First-principles data

HSE06 gives SrNiSn2Ge (I4mm) (remark: without LO-TO splitting) a highest Γ-point phonon frequency of 235 cm^-1.
HSE06 predicts that CoMo2Rh (P4/mmm, no. 123) (remark: doubtful: it includes the strain energy of another functional's geometry) has a formation energy of 0.13 eV/atom.
LDA gives RuNi3Cu4 (P-4m2) (remark: doubtful) a second-order elastic constant C44 of 124.2 GPa, a Poisson's ratio (Voigt–Reuss–Hill average) of 0.344, a polycrystalline P-wave velocity of 5.784 km s⁻¹, a polycrystalline shear wave velocity of 2.821 km s⁻¹ and a Debye temperature from elastic constants of 425.8 K.
MACE-MPA-0 (machine-learned potential) predicts that GaO2V (R-3m, no. 166) (remark: doubtful: it relaxed to a cell whose proportions differ from the given one's by over 8%) has a volume of 12.6 A^3/atom.
CHGNet 0.3.0 (machine-learned potential) predicts that Ba3C3N3Rh (P63/m, no. 176) (under 2 GPa pressure) has a volume of 20.2 A^3/atom.
WC predicts that CoNiSi2 (P21) (on the lattice of CoPtSi2) has an average DOS within approximately ±0.2 eV of the Fermi level of 0.503 states/eV per atom.
PBEsol predicts that FeLa2MnO6 (R-3, no. 148) has a formation energy of -2.65 eV/atom.
PBEsol predicts that ScBi (Pm-3m) has an average DOS within approximately ±0.2 eV of the Fermi level of 1.479 states/eV per atom.